formula & symmetry & case & experimental value & theory & remark & surface energy [J/m2] \\
\hline
Si$_{2}$TeS$_{3}$ & C2 & (21$\bar{1}$) facet & - & r2SCAN & may be polar & 0.65 \\
PbPt$_{2}$Te$_{3}$ & P$\bar{3}$m1 & (0001) facet & - & r2SCAN+rVV10 & - & 0.37 \\
CuGaGeSiAs2P2 & P1 & (110) surface & - & r2SCAN & may be polar & 0.99 \\
Ga$_{4}$SbSi$_{3}$P$_{3}$N$_{12}$ & P$\bar{4}$3n & (110) facet & - & r2SCAN & - & 1.87 \\
La$_{9}$Bi$_{7}$O$_{16}$Se$_{8}$ & Amm2 & (001) facet & - & r2SCAN & - & 0.78 \\
V$_{2}$MnFe$_{6}$Al$_{3}$ & Immm & (001) facet & - & r2SCAN & may be polar & 2.51 \\
Zn(OH)$_{2}$·H$_{2}$O & Cc & (11$\bar{1}$) facet & - & r2SCAN & may be polar & 0.63 \\
gallium antimonide & - & (100) facet & - & r2SCAN+rVV10 & - & 0.88 \\
Zn2GaPN4 & I-4 & (123) surface & - & r2SCAN & may be polar & 2.51 \\
WMo$_{6}$ & R$\bar{3}$m & (10$\bar{1}$1) facet & - & r2SCAN+D4 & - & 3.56 \\
HfTi$_{4}$N$_{5}$ & I4/m & (001) facet & - & r2SCAN & - & 1.49 \\
8H-SiC & P63mc & (21-30) surface & SiC (phase not stated): mean surface energy = 2.8 J/m² (ceramic) & r2SCAN & - & 3.01 \\